Calculated properties

According to r2SCAN, ordered Cd0.5Zn0.5Te in No. 115 (biaxially strained by +2.4% in the (110) plane) (remark: without LO-TO splitting) has a highest-frequency Γ mode without LO–TO splitting of 165 1/cm.
According to Vashishta (force field), zinc blende InP in No. 216 (uniaxially strained by -2.25% along [110]) has a min. optical phonon freq. at Γ (imag. as negative) of 324.3 1/cm.
At the PBE level, ordered Sn0.5Ge0.25Si0.25 in No. 25 (biaxially strained by -0.5% in the (001) plane) shows a calculated E_gap of 0.00 eV.
At the r2SCAN level, ordered W0.75Mo0.25O3 in No. 107 (-2.4% strain along [110], no Poisson relaxation) (remark: doubtful) shows a hole eff. mass (directional harmonic avg.) of 1.566 m0.
At the r2SCAN level, CuBr2 in No. 12 (pressure: 3 GPa) shows an average DOS within approximately ±0.2 eV of the Fermi level of 0.843 states/eV per atom and a mean magnitude of the group velocity on the Fermi surface of 2.978 10⁵ m/s.
At the PBEsol level, YBO3 in No. 221 shows a me* of 0.51 m0.
According to PBE, a two-dimensional structure of WSnSe4 has an average DOS within approximately ±0.2 eV of the Fermi level of 0.447 states/eV per atom.
At the HSE06 level, MgCO3 in R-3c (on the lattice of MgSiO3) shows a calculated E_gap of 7.08 eV.
According to r2SCAN, SnSi2O6 in No. 21 (remark: doubtful: it includes the strain energy of another functional's geometry) has an E_form of -2.49 eV atom⁻¹.
At the GFN1-xTB (tight binding) level, gamma-CuBr in No. 216 (+1.6% strain along [110], no Poisson relaxation) shows a calculated E_gap of 2.16 eV. As measured, unstrained CuBr (zinc blende, F-43m) has a band gap of 3.05 eV (298 K).
At the r2SCAN level, 2H-WTe2 in P63/mmc (-1.5% biaxial strain in the (0001) plane) shows a calculated E_gap of 0.82 eV. As measured, WTe2 (1T') has a band gap of 0.06 eV (monolayer, film, epitaxial, approximate, spin-orbit gap, STS and ARPES).
According to PBE, TaNbO5 in No. 26 (biaxially strained by -2.25% in the (001) plane) has a me* of 0.74 m0.